When a germanium–vacancy defect pair (GeAl–VN) in aluminium nitride (AlN) (charge +1, spin 1/2, about Cs symmetry, nucleus: Al with 4 N at 1.88 to 1.90 Å, 6.17 Å from the atom with the most spin, mean of 2 alike) is calculated with DD-PBE0 on HSE06 geometries, the ²⁷Al CQ is 1.54 MHz and the net spin within the atom's Voronoi cell is 0.005 electrons.